According to HSEsol, TaPt3 (space group I4/mmm) has a computed band gap Eg of 0.0 eV.

According to rMS-RPBEl, TiNbMo6 (space group P4/mmm) has a density of states N(E) averaged over approximately EF ± 0.2 eV of 0.599 states/eV per atom.

According to PET-OMat-S (machine-learned potential), BaCo2Ga2 (space group I4/mmm) (remark: without LO-TO splitting) has a highest-frequency Γ mode without LO–TO splitting of 279 cm^-1.

According to PBEsol, Ti6NbAl5 (space group Cmmm) has a density of states N(E) averaged over approximately EF ± 0.4 eV of 0.876 states/eV per atom.

According to PBEsol, Be2Sn2P3Sb (space group C2) has a bulk modulus B of 70 GPa.

At the HSE12s level, MnPdP (space group P-62m) (remark: not the ground state) shows a net magnetization of 1.4 Bohr magnetons per atom.

At the HSE06 level, Ti4C2TeSe (space group P-6m2) shows a cell volume per atom of 14 Å^3/atom.

According to PBEsol, InBN2 (space group P3m1) (at the lattice parameters of GaBN2) has a minimum optical phonon frequency ω_min at the Γ point (imaginary modes negative) of 149.0 cm^-1, a mean clamped-ion dielectric constant of 6.840 and a directionally averaged long-wavelength refractive index of 2.615.

According to r2SCAN+rVV10, SiC2O4 (space group C2/c) has a cell volume per atom of 13 Å^3/atom.

According to PBEsol, Pb2Mg4SSe5 (space group P3m1) (at the lattice parameters of Pb2Cd4SSe5) has a hole effective mass mh* harmonically averaged over directions of 1.124 m0.

At the HSE06 level, In4Ga3P3As4 (space group R3m) (at 4.5 gigapascals) shows a computed min. direct gap of 1.066 eV.

At the LDA level, tantalum diselenide (TaSe2) (space group Fmm2) (-1% equibiaxial strain in (010)) shows a density of states N(E) averaged over approximately EF ± 0.2 eV of 0.815 states/eV per atom and a mean magnitude of the group velocity on the Fermi surface of 2.632 10⁵ m/s.